First-principles data

## monoclinic HfO2(-111) hydroxylated to 2.3 bridged and 2.3 terminal OH groups/nm², C atom (bonded to H and C, and to Hf of the surface) of intact adsorbed C2H2, coverage 0.76 per nm²
HSE06 ΔSCF on r2SCAN+rVV10 geometries results
remark: not checked against measurements; a bond of the surface opens
ΔBE(C 1s) vs. C bonded to H and C in C2H2(g): -3.65 eV

## (101) face of alpha-cristobalite SiO2 carrying 4.9 hydroxyls per square nanometre as single silanols, C atom (in a molecule with no bond to the surface; bonded to 2 H, O and C; one of 2 alike) of intact adsorbed ethylene glycol, coverage 0.61 per nm²
PBEsol ΔSCF on r2SCAN+rVV10 geometries results
remark: not checked against measurements
core-level C 1s binding-energy shift (relative to C bonded to 2 H, O and C in gaseous glycol, a mean over 2 such atoms): 0.09 eV

## β-Si3N4(0001) slab terminated by 6.0 OH and 6.0 NH per square nanometer of surface, C atom (in C12H33HfN4; bonded to 3 H and N; C-N 1.48 Å) of reacted Hf(NEtMe)4 (turned into C12H33HfN4 (with H from the slab, on O)), coverage 0.67 per nm²
HSE06 ΔSCF on r2SCAN+rVV10 geometries results
remark: not checked against measurements; the surface is metastable, as it has a lower form; other products may be lower
core-level C 1s binding-energy shift relative to C bonded to 3 H and N in gaseous Hf(NEtMe)4, a mean over 4 such atoms: 0.92 eV